DFT results

monoclinic Ru1 Ta4 W3 [C2/m] by DFT (r2SCAN) -> atomic volume 17 Å³ per atom
LiMgAsO4 [I-4] by DFT (PBEsol) -> atomic volume 13 Å³ per atom
monoclinic Cu2 Pd2 Sn1 [C2/m], under biaxial strain of +1% in the (001) plane by DFT (PBEsol) -> atomic volume 15 Å³ per atom
BaFePtP2 [F222] by DFT (PBEsol) -> atomic volume 19 Å³ per atom
monoclinic Na1 O5 P1 Ti1 [C2/c] by DFT (r2SCAN) -> atomic volume 11 Å³ per atom
monoclinic ordered LiGaS₁.₅Te₀.₅ [C2] by MACE-MPA-0 (machine-learned potential) -> atomic volume 23 Å³ per atom
K2NiF4-type Rb₂ZnF₄ [I4/mmm] by DFT (PBEsol) -> atomic volume 17 Å³ per atom
cubic Al2 Ru1 [Fm3̄m] by DFT (r2SCAN) -> atomic volume 16 Å³ per atom
rhombohedral ordered Hg₀.₄Zn₀.₆S [R3m], uniaxial strain ∥ [11̄00]: -1% by DFT (PBEsol) -> atomic volume 22 Å³ per atom
hexagonal Cd1 Ni5 [P6̄2m] by MACE-MPA-0 (machine-learned potential) -> atomic volume 12 Å³ per atom
trigonal Hf2 S4 Te2 Zr1 [P3̄m1] by rev-vdW-DF2 -> atomic volume 25 Å³ per atom
tetragonal In1 La2 O2 [I4/mmm], under biaxial strain of -1.6% in the (001) plane by hybrid DFT (HSE06) -> atomic volume 24 Å³ per atom
hexagonal Sn1 V1 [P6/mmm], under biaxial strain of -2% in the (101̄0) plane by DFT (r2SCAN) -> atomic volume 19 Å³ per atom
orthorhombic S6 Te2 Ti1 W3 [Imm2] by rVV10 -> atomic volume 21 Å³ per atom
orthorhombic Nb5 Sb1 [Cmmm] by hybrid DFT (HSE06) -> atomic volume 18 Å³ per atom
ZrTiO4 [Pmmm] by rigid-ion Morse (force field) -> atomic volume 12 Å³ per atom
tetragonal As2 Fe1 U1 [P4/nmm], uniaxial strain ∥ [100]: +2% by PET-OMat-S (machine-learned potential) -> atomic volume 18 Å³ per atom
CrCo5 [Cmmm] by DFT (PBEsol) (remark: doubtful) -> atomic volume 10 Å³ per atom
tetragonal ordered Sr₀.₈Ba₀.₂S [I4/m] by hybrid DFT (HSE06) -> atomic volume 29 Å³ per atom
monoclinic As1 S4 Sc4 [C2/m] by DFT (r2SCAN) -> atomic volume 20 Å³ per atom
trigonal Ba3 Hf1 O9 Sc2 [P3̄m1], under biaxial strain of -0.5% in the (0001) plane by DFT (r2SCAN) -> atomic volume 15 Å³ per atom
NbTa3C2 [C2/m] by PET-MAD-S 1.6 (machine-learned potential) -> atomic volume 14 Å³ per atom
hexagonal Mo3 Se8 Ta1 [P6̄m2], under biaxial strain of +0.8% in the (0001) plane by r2SCAN+D3(BJ) -> atomic volume 21 Å³ per atom
HfTiN [P4/nmm] by DFT (PBEsol) -> atomic volume 13 Å³ per atom